First-principles data

crystal; symmetry; system; method; remark; result
Pt (platinum); Fm-3m, No. 225; Pt-site Al at the energy barrier top for 1/6[11-2] shear on (111); RPBE on r2SCAN geometries; not checked against measurements; "segregation energy at the site closest to the fault plane (negative = bound) 0.018 eV; minimum segregation energy among sites near the fault, negative if attractive -0.035 eV"
Sc3OsC4; Immm, No. 71; r2SCAN structure, axes a < b < c; r2SCAN with spin–orbit coupling; -; ballistic-limit conductance per cross-sectional area, current crossing the (111) plane 0.437 ×10¹⁵ S/m²
AlN (aluminium nitride); -; vacancy–hydrogen complex (V_Al–H_i), charge -1, spin 1/2, about Cs symmetry, nucleus: N with 4 Al at 1.89 to 1.93 Å, 2.87 Å from the atom with the most spin, mean of 2 alike; HSE06; -; "nitrogen-14 hyperfine interaction tensor eigenvalue closest to zero 1.87 MHz; intermediate-magnitude principal value of the ¹⁴N hyperfine tensor 1.91 MHz; principal ¹⁴N hyperfine coupling constant of largest magnitude 8.30 MHz; part of the ¹⁴N hyperfine constant a_iso due to core-electron spin polarization -1.95 MHz"
wurtzite AlN containing 8.33 at.% yttrium relative to total cations; -; (0001) film at 0% biaxial strain, one quasi-random Al44Y4N48 cell, single domain; LDA; not checked against measurements; "e33 1.87 C/m2; e31 -0.73 C/m2; e15 -0.38 C/m2; effective thin-film piezoelectric coefficient e31,f -1.45 C/m2"
low-density amorphous structure of InGaZnO4 at 5.24 grams per cubic centimetre; -; "Zn atom (with a share of the trapped electrons; neighbours O at 1.95, 2.01 and 2.05 Å; nearest metal In at 2.64 Å; 5.38 Å from the defect) at interstitial H (charge -1; as a hydroxyl; nearest metals Ga at 2.5 Å, In at 2.8 Å, Zn at 3.1 Å, Ga at 3.2 Å and Zn at 5.4 Å)"; LAK ΔSCF on r2SCAN geometries; "not checked against measurements; a learned potential made the glass; it may ionize in a larger cell; metals trap two of the electrons, and in HSE06 such forms are almost never as stable as charge +1; includes a lasting rearrangement of the glass; without the cell's charged background, about 0.2 eV higher per unit of positive charge"; ΔBE(Zn 2p) relative to the Zn mean in the defect-free film -0.21 eV
aqueous conversion of Ge(C3H3O4)(OH)3 and H2O into the Ge(C3H2O4)(OH)3(H2O)⁻ anion and H⁺; -; ligand, in any protonation state: malonate; r2SCAN-D4/SMD//B3LYP-D4 with no outer waters and a literature proton hydration energy; "the same calculation in ωB97M-V/SMD missed its lab check; the method's mean absolute error on like measurements is 4.0 log units"; pK_a at 25 °C 2.1
fluorinated wurtzite ZnO(10-10), with 11.9 F per nm²; -; ligand transfer F* + In(CH3)3 → CH3* + InF(CH3)2, which hands CH3 to a top Zn atom (originally bonded to 4 F and 1 O), 1.34 nm² cell; r2SCAN+rVV10; the surface is metastable, as it has a lower form; "zero-point correction to the activation barrier from the adsorbed state -0.02 eV; zero-point vibrational energy correction to the TS energy, with separated reactants as the zero of energy 0.00 eV; zero-point energy correction to the pre-reaction adsorption energy 0.02 eV; ZPVE correction to ΔE_rxn (separated products relative to separated reactants) 0.00 eV"
polar orthorhombic (Pca21) ZrO2 with Sn on 12.5% of the cation sites; -; stress-free, one quasi-random Zr28Sn4O64 cell, uniform polarization reversal with oxygen crossing the cation planes, through Pbcm; r2SCAN+rVV10; -; "cell volume per cation at the saddle point 32.99 Å^3; calculated band-gap energy (at the transition state) 4.25 eV"
H-covered Si(111) with one adatom bound to each topmost Si; -; etch step (*Si)GeH(OH)2 → *Si(OH) + GeH(OH)(g) (GeH(OH) leaving), 1.15 nm² cell; r2SCAN+rVV10; -; "outward dipole moment of the cell at the TS relative to the unreacted surface -0.05 e Å; Hirshfeld charge on the reacting Si atom at the transition state 0.07 e; Hirshfeld charge on the reacting Ge atom at the transition state 0.35 e; Hirshfeld charge on the reacting O atom at the transition state -0.24 e; change in outward dipole moment per cell after the reaction step and removal of any gaseous product, relative to the surface before the step 0.07 e Å"
the gas-phase dissociation SiFBrI → SiBrI + F; -; -; PBE0-D3(BJ)//ωB97X-D3(BJ); not checked against measurements; 0 K bond dissociation energy 4.66 eV
ligand-exchange intermediate for Zn(C2H5)2(g) + Al(CH3)3(g) → Zn(C2H5)(CH3)(g) + Al(C2H5)(CH3)2(g); -; singlet, with both the old and the new bonds, off the path; ωB97X-D3(BJ); -; "relative entropy at 298 K and 1 bar (vs. separated reactants) -188.3 J/(mol K); Hirshfeld charge of the first reactant fragment 0.14 e"
the gas-phase abstraction MoF5 + H → MoF4 + HF; -; -; PBE0-D3(BJ)//ωB97X-D3(BJ); the same calculation in ωB97M-V missed its lab check on activation energies; activation enthalpy at 298 K relative to the separated reactants on the triplet surface 27.6 kJ/mol
outward hopping of O at the Si termination of Mo3Si(110); -; the most weakly bound atom of an adsorbed layer of 4.4 O atoms/nm² (3 per cell), with the others left on the surface, from its most stable site up to 2.15 Å deep to that on the surface; BEEF-vdW + harmonic transition-state theory on rescaled rev-vdW-DF2 geometries and vibrations; "not checked against measurements; a host atom moved far off its site; the saddle leads to a state with a displaced host atom"; "log₁₀(k/s⁻¹) at 200 °C 12.4; log₁₀(k/s⁻¹) at 300 °C 12.4; log₁₀(k/s⁻¹) at 400 °C 12.5"
bare Mo(110); -; "reaction MoO2Cl2 → MoOCl2* + O* at a full inhibitor layer of methanesulfonic acid (bound by MeSO3H → CH3SO3* + ½ H2; 5.9 per nm²), 1.54 nm² cell"; r2SCAN+rVV10; "an inhibitor lifts off the surface, over an unknown barrier; includes a rearrangement of the surface; the inhibitors move aside, over an unknown barrier"; "smaller reactive Mo-O separation at the transition state 3.13 Å; longer active Mo-O distance in the transition state 3.23 Å"
amorphous MoO3 with 4.1 OH per nm² (a model of molybdenum's native oxide); -; "reaction AcOH → OAc* + H* (by O-H scission; AcOH = acetic acid), 1.46 nm² cell, gas at 10 Pa"; transition-state theory on r2SCAN+rVV10; "this method missed its lab check on sticking probabilities; a lower path may exist; one patch of a glass that a learned potential made; the product can fall back, so it assumes a further step that takes 1 s; with estimated vibrations"; "base-10 logarithm of the per-site net rate in s⁻¹ at 150 °C, assuming no competing reactions -7.6; base-10 logarithm of the per-site net rate in s⁻¹ at 250 °C, assuming no competing reactions -8.7; base-10 logarithm of the per-site net rate in s⁻¹ at 350 °C, assuming no competing reactions -9.6; base-10 logarithm of the per-site net rate in s⁻¹ at 450 °C, assuming no competing reactions -10.2"
8-formula-unit perovskite SrTiO3 cell containing 1 Sc and 1 Nb in place of Ti atoms; -; lowest arrangement found, stress-free, space group Cm, pseudocubic axes a ≤ b ≤ c, single domain at 0 K and fixed strain; LDA; "the same calculation in r2SCAN+rVV10 missed its lab check; functionals give different space groups; the cell is polar, so this may be a frozen ferroelectric's response; omits the quantum motion that keeps real SrTiO3 non-polar"; "effective dielectric constant along the b axis over a ±1 MV/cm field range 169; electric-field-induced polarisation at 1 MV/cm along the stiffer of +b and −b 14.28 μC/cm2; energy storage density at 1 MV/cm along b, in the stiffer direction 4.89 J/cm³; P_ind along b at 1 MV/cm (softer field polarity) 15.39 μC/cm2; energy-storage density W at E = 1 MV/cm (E ∥ b, softer polarity) 4.96 J/cm³"
transfer of SiH2 from adsorbed cyclo[CH(SiH2)CHCHCHCH] to the Ni-terminated (100) face of δ-Ni2Si (axis order b < a < c) to leave adsorbed Cp; -; -; harmonic transition-state theory on RPBE//rev-vdW-DF2; no saddle, as the path falls straight to the products; "log₁₀ of the forward rate constant kf (s⁻¹) at 200 °C 7.2; log₁₀ of the forward rate constant kf (s⁻¹) at 300 °C 8.5; log₁₀ of the forward rate constant kf (s⁻¹) at 400 °C 9.3; lg(k_rev/s⁻¹) at 300 °C, site-normalised, unit coverages 8.6"
gas-phase dissociative electron attachment e⁻ + ZnMe(dmae) → Zn(dmae) + CH3⁻; -; dmae: 2-dimethylaminoethoxo; PBE0-D3(BJ)//ωB97X-D3(BJ); not checked against measurements; reaction threshold energy from thermochemistry at 0 K 3.17 eV
periodic bulk crystal of CuCl; F-43m; etch reaction CuCl(s) + CH3COOH(g) → Cu(CH3COO)(g) + HCl(g); rev-vdW-DF2//r2SCAN+rVV10; only r2SCAN+rVV10 has a lab check's verdict; total reaction energy per atom removed 2.95 eV
aqueous cleavage of the Si-N bond of Si(SiH3)(NH2)2-NHSiH3 (a cluster model of silicon-rich nitride) by HF; -; 3 further explicit waters, etchant at 1 mol/L, associative path; LC-ωPBE-D3(BJ)/SMD//B3LYP-D4; "this method missed its lab check; probably overstates the barrier, as another protonated group would leave first; ωB97M-V's Si-N barriers are far below those from measured etch rates"; "ΔG‡ at 25 °C (maximum rise in G from the reactants or any prior minimum) 72.3 kJ/mol; per-bond log10 TST rate (rate in s⁻¹) for 1 M etchant at T = 25 °C 0.1"
HfO2 in the monoclinic P21/c phase with cation-site fractions of 3.12% La and 3.12% Sc and a compensating O-site vacancy fraction of 1.56%; -; stress-free, one quasi-random Hf30LaScO63 cell; r2SCAN+rVV10; not checked against measurements; "shortest cell edge in the pseudocubic setting 5.101 Å; median of the three pseudocubic lattice parameters 5.197 Å; longest pseudocubic axis 5.270 Å"
AlCl2I on Al/Rh-terminated RhAl(110); -; -; optB88-vdW//rev-vdW-DF2; "the same calculation in rev-vdW-DF2 missed its lab check; a pose with a barely broken bond is lower; some starts fell apart, so it may be short-lived"; "chemisorption or physisorption energy (negative if bound) -2.37 eV; formation energy ΔEf with respect to solid aluminum and gaseous HCl, HI and H2 -5.53 eV"
NiRhAs; P4/nmm, No. 129; r2SCAN structure; HSE06; -; ⟨vF⟩ 8.25 ×10⁵ m/s
Pca2₁ HfO2; -; (101) film at 0% biaxial strain, uniform polarization reversal through the tetragonal structure; r2SCAN+rVV10; -; "cell volume per cation at the saddle point 33.03 Å^3; calculated band-gap energy (at the transition state) 5.27 eV"
amorphous TiO2 with 4.1 OH per nm²; -; "reaction O-H* + Ru(EtCp)2 → O-Ru(EtCp)* + EtCpH (Ru(EtCp)2 = bis(ethylcyclopentadienyl)ruthenium) at a full inhibitor layer of ethanol (bound by EtOH + OH* → C2H5O* + H2O; 4.1 per nm²), less one molecule per cell,, 1.46 nm² cell"; rev-vdW-DF2//r2SCAN+rVV10; "not checked against measurements; one patch of a glass that a learned potential made"; ΔE_rxn (separated reactants → adsorbed products) 0.67 eV
gaseous Zn4(C6H10NO2)4(Me)4 (C6H10NO2 has SMILES O=C([O-])N1CCCCC1); -; from the crystal with space group P42/n, 2 formula units per primitive cell; rev-vdW-DF2; -; "molecular dipole moment 2.20 D; average Zn-O bond distance 2.073 Å; average Zn-C bond distance 1.956 Å"
polar orthorhombic (Pca21) Hf0.5Zr0.5O2 with Gd on 6.25% of the cation sites and compensating vacancies on 1.56% of the O sites; -; clamped to the polar phase's (001) plane at -2% biaxial strain, in its own lowest orientation, one quasi-random Hf15Zr15Gd2O63 cell; r2SCAN+rVV10; not checked against measurements; energy relative to the polar o-phase (Pca2_1) film -23.9 meV per formula unit
the gas-phase dissociative ionization e⁻ + C2F5COF → CF2CFO⁺ + CF3 + 2 e⁻; -; parent molecule: pentafluoropropionyl fluoride; ωB97M-V//ωB97X-D3(BJ); -; reaction threshold energy from thermochemistry at 0 K 13.13 eV
reaction Ir(C2H4)(Cp)* → Ir(C2H4)* + (Cp)* on Ir(111); -; -; harmonic transition-state theory on RPBE//rev-vdW-DF2; "the barrier may be far too high, as the path may not begin at the reactant's lowest pose; DFT didn't follow the whole path"; "log₁₀ of the forward rate constant kf (s⁻¹) at 200 °C 6.0; log₁₀ of the forward rate constant kf (s⁻¹) at 300 °C 7.2; log₁₀ of the forward rate constant kf (s⁻¹) at 400 °C 8.1; lg(k_rev/s⁻¹) at 300 °C, site-normalised, unit coverages 1.7"
gas-phase reaction Te(iPr)2 + NH3 → Te(iPr)(NH2) + C3H8; -; -; CCSD(T)//PBE0-D3(BJ); "not checked against measurements; the barrier from the reactants' complex may be much higher"; enthalpy of activation at 298 K (one step, relative to separated reactants) 252.4 kJ/mol
gas-phase oxygen transfer Ru(tmm)(CO)2 + N2O → RuO(tmm)(CO)2 + N2; -; tmm: trimethylenemethane; r2SCAN-D4//ωB97X-D3(BJ); "the same calculation in ωB97M-V missed its lab check on transition metals' reaction enthalpies; a species has a lower, rearranged form"; ΔrH(298 K) -78.0 kJ/mol
beta-gallium sesquioxide; -; arsenic-on-gallium substitution (As_Ga), octahedral Ga site, charge +2, no free-carrier scattering, 1e20 defects/cm³, averaged over directions; PBEsol (partly with r2SCAN force constants) + T-matrix and Boltzmann transport; "the same calculation in r2SCAN missed its lab check on dopants that give free carriers; the defect's scattering is probably a little low"; "kL (T = 200 K) 25.2 W/m·K; kL (T = 400 K) 11.5 W/m·K; kL (T = 600 K) 7.56 W/m·K"